{"compound": "AlAuTiZn", "space_group": "Pmmm", "method": "DFT (r2SCAN)", "interband contribution to ε2 at 3 eV": 11, "interband contribution to ε2 at 5 eV": 13}